crystal; space group; case; theory; sub-direct-gap refractive index n(193 nm); Δn at 193 nm (for hν < direct Eg)
ZnB4O7; Cmcm; gap: G0W0, wavelength: 193, thickness: 500; r2SCAN with independent particles and G0W0's gap, at 193 nm; 1.77; 0.027